[r²SCAN-D4//ωB97X-D3(BJ)] gas-phase dissociative ionization e⁻ + Ni(CO)(CNMe) → Ni(CNMe) + CO⁺ + 2 e⁻, CNMe: methyl isocyanide (remark: not checked against measurements): thermodynamic energy threshold E_thr at 0 K = 16.29 eV